compound & case & method & remark & result \\
\hline
1T-HfS$_{2}$ & K-for-Hf substitution (K$_\text{Hf}$) & DFT-HSE06 & a lower state may be missing & (−/3−) CTL above the VBM 0.96 eV; (−/3−) CTL below the CBM 0.90 eV \\
4H-SiC & vacancy–F complex (Va$_\text{C}$–F$_\text{C}$), on the hexagonal site of C and the quasi-cubic site of C, net spin 0 μB at charge +1 and 1 μB at charge 0, in a metastable form at charge 0 & DD-r²SCAN & it has rearranged away from the named sites; from an extrapolated curve; such barriers missed their lab check, and real ones can be far lower & height of the crossing point above the initial-state minimum in the configuration coordinate diagram, electron capture at q = +1 0.18 eV \\
reaction Co(EtCp)2(g) + 5/3 (CH3)2NNH2(g) → Co(s) + 7 C2H4(g) + 10/3 HCN(g) & - & ωB97M(2) with measured sublimation enthalpies & the same calculation in ωB97M-V missed its lab check & reaction enthalpy at 298 K 6.72 eV \\
the aqueous cleavage of the Si-H bond of SiH(NH2)2-H (a cluster model of hydrogen-rich nitride or polysilazane) by HF2⁻ & 3 further explicit waters, etchant at 1 mol/L, a second alternative to the lowest path found, associative path & LC-ωPBE-D3(BJ)/SMD//B3LYP-D4 & this method missed its lab check & free energy of activation ΔG$_{act}$ (25 °C, max. rise from reactants or any prior minimum) 111.0 kJ mol⁻¹ \\
clean beta-phase Si$_{3}$N$_{4}$(10$\bar{1}$0) substrate after ZrCl$_{4}$ adsorption & coverage 0.76 per nm², reacted: split into ZrCl2 (on N and Si) and 2 × Cl (on Si), 2 Zr-Cl bonds opened & r²SCAN+rVV10 & not checked against measurements; other products may be lower & reactive adsorption energy from the gas (negative if exothermic) -6.75 eV \\
BN & B knock-on, hexagonal BN structure, bonded to 3 N, 192-atom cell at 0 K, at r2SCAN+rVV10's lattice, kicked along [-1 0.31 0.69 0.57], 47° from pointing at a bonded neighbour, on a line that passes 0.8 Å from the N atom 4.0 Å ahead, one trajectory after a recoil of 42.8 eV & r²SCAN molecular dynamics & - & PKA displacement at t = 2.04 fs 0.55 Å; PKA displacement at t = 3.29 fs 0.86 Å; PKA displacement at t = 4.62 fs 1.18 Å; PKA displacement at t = 6.97 fs 1.72 Å; PKA displacement at t = 10.51 fs 2.46 Å; PKA displacement at t = 15.06 fs 3.22 Å \\
gaseous ZrCl3(NH2) & name: amidotrichlorozirconium & binary-encounter-Bethe (BEB) theory on G0W0 levels//ωB97X-D3(BJ) & not checked against measurements & maximum total electron-impact ionization cross section 17.2 Å²; peak position of the electron-impact ionization cross section 70 eV \\
the reaction Mo(NH2)(CO)4* → Mo(CO)4* + NH2* on Mo/N-terminated β-Mo2N(001) & - & optB88-vdW//rev-vdW-DF2 & the same calculation in rev-vdW-DF2 missed its lab check; a ligand is bound by another atom than usual & energy barrier for the surface reaction from the adsorbed initial state 0.83 eV \\